DFT results

NbCrP(10-10) surface (P-62m), 5.5-Å-thick slab by HSE03 -> net magnetic moment μ 0.6 μB/atom
Cs2MgBr3Cl (Immm) by revPBE0 -> shear sound speed (polycrystalline) 1.379 km/s, Debye temperature (elastic) 136.2 K